Within Boltzmann equation in r2SCAN+rVV10, AgGaTe₂ (I4̄2d) is found to have a share of the lattice thermal conductivity that is tunnelling between modes at 300 K by the Boltzmann equation in r2SCAN of 5.75 %, a ratio of the best direction's lattice thermal conductivity to the worst's at 300 K by the Boltzmann equation in r2SCAN of 1.04, a lattice thermal conductivity in its worst direction at 300 K by the Boltzmann equation in r2SCAN of 1.53 W/(m K), a mean width of the phonons, as a share of their frequency, at 300 K by the Boltzmann equation in r2SCAN of 3.32 % and a mean lattice thermal conductivity in r2SCAN with dispersion forces at 300 K of 1.57 W/(m K). Measurements on it find a thermal conductivity of 1 W/(m K) (chalcopyrite, 300 K). Ti4Mn2Si5 (Ibam) was studied in r2SCAN meta-GGA, where its largest atomic moment equals 2.35 μB, its magnetisation equals 0.00 T, its size of the spin polarisation at Fermi level equals 0.00 % and its lead of parallel spins over the best other order equals -24 meV per magnetic atom.